compound & symmetry & method & formation energy from the elements [eV per atom] \\
\hline
HgWN2 & P63/mmc & r2SCAN meta-GGA & 0.11 \\